Calculated properties

Q: What does PBE give for Ga2InBi3 (P-3m1)?
A: The DOS near EF (about ±0.2 eV) is 0.497 states/eV per atom.

Q: What does PBE give for TaNb2N3 (Amm2) (+1% uniaxial strain along [100])?
A: The a is 5.642 Å, the unit-cell parameter b is 2.972 Å, the c is 15.45 Å, the theoretical density is 10.48 g/cm³, the nearest-neighbor distance averaged over all atoms is 2.216 Å and the distance from nitrogen to the closest atom in its first coordination shell is 2.209 Å.

Task: estimate the RPBE+D3 result for SnSiC2 (P3m1) (-1.5% biaxial strain in the (0001) plane).
Answer: calculated direct band gap 2.066 eV

Task: estimate the PBE+D3(BJ) result for SnZnO2 (P2_1/m).
Answer: calculated energy band gap 0.94 eV

Q: What does r2SCAN give for CoS2 (Pa-3) (at 4.5 GPa)?
A: The DOS near EF (about ±0.4 eV) is 0.723 states/eV per atom.

Q: What does GLLB-SC give for ordered Cd0.5Zn0.5S (P3m1) (ε_biax = +3% in the (0001) plane)?
A: The me* is 0.17 m_0.

Task: estimate the HSE06 result for a two-dimensional (2D) nanosheet of Sn3PbS2Se2 (ε_biax = +4.5% in plane) (remark: doubtful).
Answer: ionisation energy 4.98 eV

Task: estimate the PBE result for AlB2-type CrB2 (P6/mmm) (at 8 GPa).
Answer: net magnetic moment μ 0.31 μB per atom

Q: What does PBE+U give for Cs2CuCrO4 (Cmc2_1)?
A: The volume per atom is 20.1 Å³/atom.

Q: What does GFN1-xTB (tight binding) give for ordered Hf0.25Ti0.75O2 (Cm)?
A: The volume per atom is 11.2 Å³/atom.

Q: What does PBEsol give for CaPbZr2O6 (P4/mmm)?
A: The enthalpy of formation is -2.88 eV per atom.

Q: What does PBEsol give for NiPd (R-3m) (remark: doubtful)?
A: The c-axis unscreened plasma energy is 6.796 eV.

Q: What does PBE give for Ca2CuAsO4 (P4/mmm) (remark: without LO-TO splitting)?
A: The highest-frequency Γ mode without LO–TO splitting is 476 cm⁻¹.

Task: estimate the PBE result for PdAu3Sn (P3m1).
Answer: volume per atom 20.3 Å³/atom

Task: estimate the PBE result for Ta3FeS6 (P6_322) (ferromagnetic (0001) sheets with alternating magnetization).
Answer: net magnetic moment μ 0.00 μB per atom

Q: What does LDA give for TaMoN2 (P-6m2)?
A: The DOS near EF (about ±0.2 eV) is 0.459 states/eV per atom and the average band velocity magnitude at EF is 4.723 10⁵ m/s.